Calculated properties

Within r2SCAN meta-GGA, Y2Rh8BeGe12 in P-42m (treated as non-magnetic) is found to have a crystal density of 7.77 g/cm3, a cohesive energy (E_coh) of 4.89 eV per atom and a DOS at the Fermi level of 0.386 per eV per atom.

Within r2SCAN meta-GGA, Hf4NbN5 in R-3m is found to have an incompressibility of 276 GPa.